Calculated properties

elemental silicon, sulfur–nickel complex (S_Si–Ni_i), charge +1, spin 1/2, about C1 symmetry, nucleus: Si with 1 S at 2.32 Å and 3 Si at 2.34 to 2.37 Å, 4.21 Å from the atom with the most spin | r2SCAN on HSE06 geometries (remark: the isotropic part lacks core polarization) | ²⁹Si isotropic hyperfine coupling constant: -12.5 MHz | axial component b of the ²⁹Si hyperfine tensor (A∥ = a + 2b): -6.19 MHz
β-Si3N4 [P63/m], Se on N's site, charge +2, spin 1/2, on the N site with 3 Si at a mean 1.73 Å, about C3h symmetry, nucleus: Si with 4 N at 1.72 to 1.78 Å, 3.39 Å from the atom with the most spin, mean of 6 alike | DD-PBE0 on HSE06 geometries (remark: the isotropic part lacks core polarization) | ²⁹Si isotropic hyperfine coupling constant: 6.35 MHz | axial component b of the ²⁹Si hyperfine tensor (A∥ = a + 2b): -0.46 MHz
disilicon dinitride oxide [Cmc21, No. 36], boron–oxygen complex (B_Si–O_N), charge -1, spin 1/2, about C1 symmetry, nucleus: Si with 1 O at 1.65 Å and 3 N at 1.69 to 1.75 Å, 3.07 Å from the atom with the most spin | r2SCAN on HSE06 geometries (remark: this charge is never the stable one; the isotropic part lacks core polarization) | ²⁹Si isotropic hyperfine coupling constant: -188 MHz | axial component b of the ²⁹Si hyperfine tensor (A∥ = a + 2b): -6.50 MHz
4H-carborundum, tantalum replacing silicon (Ta_Si), 4H polytype, charge 0, spin 1/2, on the quasi-cubic site of Si, about C1 symmetry, nucleus: Si with 4 C at 1.87 to 1.90 Å, 3.21 Å from the atom with the most spin | DD-PBE0 on HSE06 geometries (remark: not fully relaxed; the isotropic part lacks core polarization) | ²⁹Si isotropic hyperfine coupling constant: -64.7 MHz | axial component b of the ²⁹Si hyperfine tensor (A∥ = a + 2b): -2.62 MHz
zircon-type hafnium(IV) silicate, silicon–titanium complex (Si_Hf–Ti_Hf), charge -1, spin 1/2, about Cs symmetry, nucleus: Si with 4 O at 1.63 to 1.65 Å, 3.12 Å from the atom with the most spin | HSE06 (remark: the isotropic part lacks core polarization) | ²⁹Si isotropic hyperfine coupling constant: -5.62 MHz | axial component b of the ²⁹Si hyperfine tensor (A∥ = a + 2b): -0.62 MHz